Calculated properties

[HSE06 hybrid DFT] Na2MgHgF6 in R3, R3 order with 50% unlike pairs: density = 4.786 g/cm³, mean distance to the nearest neighbour = 2.069 Å, lattice constant a = 5.657 Å, lattice constant c = 28.91 Å
[r2SCAN meta-GGA] BaCdS2O8 in R-3: density = 4.522 g/cm³, mean distance to the nearest neighbour = 1.667 Å, lattice constant a = 5.003 Å, lattice constant c = 22.45 Å, mean distance from the Cd site to its 6 nearest neighbours = 2.305 Å